First-principles data

Within DD-RSH-CAM, a H dopant on a S site in stibnite antimony trisulfide (on the 4c site with 3 Sb neighbours at a mean 2.75 Å) is found to have a d_min(H–Sb), q = +1 of 1.74 Å, a H dopant offset from the lattice site at q = +1 of 0.82 Å, a d_min(H–Sb), q = -1 of 1.73 Å and a H dopant offset from the lattice site at q = -1 of 1.19 Å.